Calculated properties

Q: What does r²SCAN give for Mg5In8Sn (No. 82)?
A: The atomic volume is 25 Å^3/atom.